Within hybrid DFT (HSE06), Ce on Ga's site in GaAl7N8 (Cm) (an ordered alloy) is found to have a nearest-neighbour distance dNN of Ce (neighbour: N), charge +1 of 2.14 angstrom, a displacement of Ce from the lattice site in charge state +1 of 0.06 angstrom, a nearest-neighbour distance dNN of Ce (neighbour: N), charge 0 of 2.23 angstrom and a displacement of Ce from the lattice site in charge state 0 of 0.02 angstrom.